Simulation summary

Ruddlesden-Popper Sr$_{2}$SnO$_{4}$ (space group I4/mmm, #139), (001) face, terminated by O over Sr, from the bulk band edges / r2SCAN / ionization energy: 4.62 eV
ordered GaSb$_{0.5}$P$_{0.5}$ (space group I$\bar{4}$2d, #122), (101) face, terminated by Ga over P, from the bulk band edges / r2SCAN / ionization energy: 5.24 eV